DFT results

| crystal | symmetry | case | method | work function [eV] |
|---|---|---|---|---|
| Li2 Na1 S2 Se4 Zr3 (131) surface | Fddd | - | r²SCAN | 3.37 |
| C3 Si1 Ti4 (10-12) surface | P63/mmc | - | r²SCAN | 3.54 |
| B4 Mn1 (10-11) surface | P63/mmc | - | r²SCAN | 4.96 |
| Ag3 Cd3 In1 (100) surface | Ama2 | - | PBEsol | 4.39 |
| Re1 Ti2 W1 (211) surface | Fm-3m | - | PBEsol | 4.13 |
| Fe1 In1 (101) surface | P4/mmm | - | r²SCAN | 4.30 |
| GeAs | Pbam | (100) surface | r²SCAN | 4.92 |
| Co1 Hf1 Ta1 (332) surface | P4/mbm | no spin | r²SCAN | 4.08 |
| Bi1 Ni2 O4 (111) surface | Fd-3m | - | r²SCAN | 3.44 |
| CaNiC | P42/mmc | (104) surface | r²SCAN | 3.00 |
| Ge3 Y1 (101) surface | Cmcm | - | r2SCAN+rVV10 | 3.90 |
| Co2 Mn7 N9 (310) surface | C2/m | - | r²SCAN | 3.94 |
| Al2 O4 Pt5 (01-15) surface | R-3m | - | r²SCAN | 5.19 |
| Ge3 Nd2 Zn6 (10-10) surface | P-62m | - | r²SCAN | 3.49 |
| Er1 Hg2 (11-22) surface | P6/mmm | - | r²SCAN | 3.71 |
| In1 N2 Y2 Zr1 (10-10) surface | P63/mmc | - | PBEsol | 3.15 |
| Cs1 Cu1 Nd1 Te3 (100) surface | Cmcm | - | r2SCAN+rVV10 | 4.30 |
| C1 Fe1 Mn2 (10-2) surface | P21/c | - | r²SCAN | 3.76 |
| LaIr3SiB | P-6m2 | (11-21) surface | r²SCAN | 4.11 |
| rock-salt SnP (311) surface | - | - | PBEsol | 4.64 |
| Ba2PbSbO6 | R-3 | (0001) surface | r²SCAN | 3.58 |
| FeCoSi2 | P21 | (102) surface | r²SCAN | 4.63 |
| Fe3 Pt1 (110) surface | Immm | - | r²SCAN | 4.45 |
| In3 Li2 Sn3 (001) surface | I-4m2 | - | r²SCAN | 4.61 |